Computed values

Se in P3121 was studied in DFT-LDA, where its bulk modulus equals 46 GPa. Experimentally, Se (P3121) has a bulk modulus of 8.3 GPa (298 K).
Fe2CoPd in Cmmm was studied in GGA-PBEsol, where its longest distance from Fe to its first shell of neighbours equals 2.763 Å.
Within WC, TaCuAl2 in I4/mmm (+3.38% shear strain between [100] and [001]) is found to have a density of states within about 0.2 eV of the Fermi level of 1.136 states/eV per atom and a mean Fermi velocity of 2.671 10⁵ m/s.
Ag3Sb in P-6m2 was studied in PBE+D3(BJ) (remark: doubtful: it includes the strain energy of another functional's geometry), where its energy relative to the Pmmn structure equals 125.9 meV/atom.
Within GGA-PBEsol, PbSi5C3Ge3 in P3m1 (+2.25% strain applied along the [1-100] axis) is found to have a volume of 17.0 Å³ per atom.
VSnS2Se2 in P3m1 was studied in rev-vdW-DF2 (remark: doubtful), where its density of states within about 0.2 eV of the Fermi level equals 0.279 states/eV per atom and its spin polarisation near the Fermi level equals 66.42 %.
Cs2InCuO2 in C2/m (with the lattice vectors of Cs2AgCuO2) was studied in MACE-MPA-0 (machine-learned potential), where its bulk modulus equals 22 GPa.
Within PBE+D3(BJ), ordered TiS0.5Se1.5 in P3m1 (with the lattice vectors of Mo2SSe3) is found to have a density of states within about 0.4 eV of the Fermi level of 0.515 states/eV per atom.
Within GGA-PBEsol, Pb2SbNbO6 in Amm2 (under biaxial strain of +2.4% in the (001) plane) is found to have a hole mass (harmonic mean over directions) of 0.463 m_e, an energy relative to the unstrained cell of 5.931 meV/atom and a mean in-plane stress, positive in tension of 2.694 GPa.
Within r²SCAN, GeZn2O3 in P3m1 is found to have a calculated smallest direct gap of 0.388 eV.
PbSrRu2O6 in P4mm was studied in GGA-PBE, where its volume equals 12.6 Å³ per atom.
Co3IrSi4 in R3 was studied in r²SCAN, where its energy of formation equals -0.51 eV per atom.